DFT results

| compound | system | theory | remark | log10 of the forward rate constant in s⁻¹ (200 °C, per site at unit coverages) | log10 of the forward rate constant in s⁻¹ (300 °C, per site at unit coverages) | log10 of the forward rate constant in s⁻¹ (400 °C, per site at unit coverages) |
|---|---|---|---|---|---|---|
| reaction IrF6* + B* → IrF5* + BF* on Ir(111) precovered with 21.3 B per nm² | 1.03 nm² cell | harmonic transition-state theory on r2SCAN+rVV10//rev-vdW-DF2 | the same calculation in rev-vdW-DF2 missed its lab check on clean surfaces' barriers; the surface itself rearranges; an adsorbed state may be short-lived; the search may have missed a lower arrangement of the layer; the barrier may be too low, as DFT didn't follow the whole path; only an estimate, as no saddle converged; may be too fast, as any rise to the separated fragments isn't counted | -0.8 | 1.5 | 3.1 |